DFT results

V11ReSi4 (I-42m, #121) / DFT-r2SCAN / magnetic moment: 0.0 μB per atom
MgCdSn2P4 (I-4, #82) / r²SCAN+rVV10 / magnetic moment: 0.0 μB per atom
Ba4ZrO6 (R-3c, #167) / DFT-r2SCAN / formation energy: -3.1 eV per atom
CaSe2 (Pa-3, #205) / DFT-r2SCAN / volume: 28 Å³ per atom